Within DFT (PBE), MoReCo2P2 in Pmn21 is found to have an energy of formation of -0.5 eV/atom. Within rSCAN, cubic CuCo$_5$Te$_8$ in No. 216 (remark: doubtful: it includes the strain energy of another functional's geometry) is found to have an energy of formation of -0.1 eV/atom. Within DFT (PBE), trigonal MgZnO$_2$ in No. 156 is found to have an energy of formation of -2.1 eV/atom. Within revTPSS, rhombohedral Pb$_3$HgSeTe$_3$ in No. 160 (remark: doubtful: it includes the strain energy of another functional's geometry) is found to have an energy of formation of -0.2 eV/atom. orthorhombic RbYOSe in No. 25 was studied in DFT (PBE), where its energy of formation equals -2.0 eV/atom. trigonal MgGe$_2$ZnO$_4$ in No. 156 was studied in DFT (PBE) (remark: doubtful: it includes the strain energy of another functional's geometry), where its energy of formation equals -1.3 eV/atom. orthorhombic GeSiO$_3$ in No. 38 was studied in DFT (PBE), where its energy of formation equals -1.9 eV/atom. rhombohedral Sb$_8$Te$_9$ in No. 166 was studied in DFT-LDA (remark: doubtful: it includes the strain energy of another functional's geometry), where its energy of formation equals -0.1 eV/atom.